Computed values

FePt2 (space group I4/mmm), (103) surface
functional: r2SCAN
specific surface energy: 1.84 J m⁻²

Cu2BeSiTe4 (space group I-42m), (110) surface
functional: r2SCAN+rVV10
remark: may be polar
specific surface energy: 0.60 J m⁻²